DFT results

Task: estimate the PBEsol+D3 result for a Ge dopant on a Ga site (site 4 of 7) in AlGa7Se7S (space group P3m1) (substituted fraction x = 1/21).
Answer: calculated gap between the highest occupied and lowest unoccupied levels 0.000 eV

Task: estimate the DFT-HSE06 result for neutral Se on the Ge site (site 7 of 7) in SnGe7SeTe7 (space group P1) (32-site supercell).
Answer: calculated gap between the highest occupied and lowest unoccupied levels 0.000 eV

Q: What does DFT-HSE06 give for a neutral Sr-site vacancy in strontium digermanide (SrGe2) (space group R-3m) (24-site supercell)?
A: The calculated gap between the highest occupied and lowest unoccupied levels is 0.000 eV.

Task: estimate the rev-vdW-DF2 result for a Te dopant on a Sb site (next to 4 Ga) in AlGa5As4Sb2 (space group P3m1) (substituted fraction x = 1/8).
Answer: calculated gap between the highest occupied and lowest unoccupied levels 0.000 eV

Q: What does DFT-HSE06 give for a Bi dopant on a Te site in In3AgSb2Te2 (space group P-4m2) (25% Bi doping)?
A: The calculated gap between the highest occupied and lowest unoccupied levels is 0.000 eV.

Task: estimate the DFT-PBEsol result for W substituting for Zn in chalcopyrite ZnGeAs2 (space group I-42d) (1 in 8).
Answer: calculated gap between the highest occupied and lowest unoccupied levels 0.000 eV

Q: What does DD-PBE0 give for V substituting for Sr in Sr2SnO4 (space group Cmce) (8.33% V)?
A: The calculated gap between the highest occupied and lowest unoccupied levels is 3.139 eV, the cell spin magnetic moment is 3 Bohr magnetons and the maximum local spin moment is 2.252 Bohr magnetons.

Task: estimate the MS-PBEl result for neutral Rb on the Ag site in AgRb5Sb2 (space group R-3m) (32-site supercell).
Answer: calculated gap between the highest occupied and lowest unoccupied levels 0.921 eV

Task: estimate the optPBE-vdW result for a Sb dopant on an In site in wurtzite indium(III) phosphide (space group P63mc) (substituted fraction x = 1/24).
Answer: calculated gap between the highest occupied and lowest unoccupied levels 0.092 eV

Q: What does B3PW91 give for a Ge dopant on a Sb site (3-fold site) in stibnite (antimony(III) sulfide) (substituted fraction x = 1/16)?
A: The calculated gap between the highest occupied and lowest unoccupied levels is 1.226 eV, the cell spin magnetic moment is 1 Bohr magnetons and the maximum local spin moment is 0.259 Bohr magnetons.

Q: What does GAM give for a Rb dopant on a Ba site (6-fold site) in Mg2Ba3As4 (space group C2/m) (substituted fraction x = 1/12)?
A: The calculated gap between the highest occupied and lowest unoccupied levels is 0.000 eV.

Q: What does DFT-HSE06 give for V2ZnO4 (space group R3m)?
A: The calculated gap between the highest occupied and lowest unoccupied levels is 2.186 eV and the maximum local spin moment is 1.656 Bohr magnetons.
As measured, V2ZnO4 (spinel) has an ordered moment of 0.6 μB (for V, approximate, below Néel temperature).

Q: What does DFT-HSE06 give for a Rh dopant on a Cu site in delafossite CuLaO2 (substituted fraction x = 1/8)?
A: The calculated gap between the highest occupied and lowest unoccupied levels is 2.271 eV, the cell spin magnetic moment is 2 Bohr magnetons and the maximum local spin moment is 1.647 Bohr magnetons.

Q: What does r²SCAN+rVV10 give for SrRu2O6 (space group P-31m)?
A: The calculated gap between the highest occupied and lowest unoccupied levels is 0.000 eV.

Task: estimate the r²SCAN+D3(BJ) result for As substituting for Pd in pyrite-type PdN2 (space group Pa-3) (12.5% As) (remark: doubtful: a missing or small moment may come from starting with too little spin, or none).
Answer: calculated gap between the highest occupied and lowest unoccupied levels 0.000 eV

Q: What does rVV10 give for an As dopant on a S site in MoW3S2Se6 (space group P-6m2) (substituted fraction x = 1/6)?
A: The calculated gap between the highest occupied and lowest unoccupied levels is 0.000 eV.

Q: What does sX-LDA give for Pt substituting for Cu in CuSiO3 (space group Pmma) (1 in 6) (remark: not the ground state)?
A: The calculated gap between the highest occupied and lowest unoccupied levels is 4.464 eV, the cell spin magnetic moment is 5 Bohr magnetons and the maximum local spin moment is 0.837 Bohr magnetons.

Task: estimate the revTPSS result for an Y dopant on a Zn site (site 2 of 2) in ZnCdO2 (space group P2) (substituted fraction x = 1/6).
Answer: calculated gap between the highest occupied and lowest unoccupied levels 0.000 eV

Task: estimate the DFT-PBEsol result for Sc substituting for Ta in TaP (space group I41md) (1 in 18).
Answer: calculated gap between the highest occupied and lowest unoccupied levels 0.000 eV

Task: estimate the DSH result for a Mn dopant on a Sc site in orthorhombic perovskite scandium orthoaluminate (substituted fraction x = 1/8).
Answer: calculated gap between the highest occupied and lowest unoccupied levels 4.434 eV, cell spin magnetic moment 4 Bohr magnetons and maximum local spin moment 3.671 Bohr magnetons

Task: estimate the DFT (LDA) result for neutral As on the Ga site in Al3GaAs3Sb (space group Pmm2) (32-site supercell).
Answer: calculated gap between the highest occupied and lowest unoccupied levels 0.111 eV

Q: What does DFT-HSE06 give for a neutral Sb-site vacancy (site 6 of 7) in GaIn7AsSb7 (space group Cm) (48-site supercell)?
A: The calculated gap between the highest occupied and lowest unoccupied levels is 0.000 eV.

Q: What does BEEF-vdW give for W substituting for Se in β-InSe (space group P63/mmc) (1 in 16)?
A: The calculated gap between the highest occupied and lowest unoccupied levels is 0.000 eV.

Task: estimate the DFT (LDA) result for a Re dopant on a Si site in InSiTe3 (space group P-31m) (25% Re doping).
Answer: calculated gap between the highest occupied and lowest unoccupied levels 0.000 eV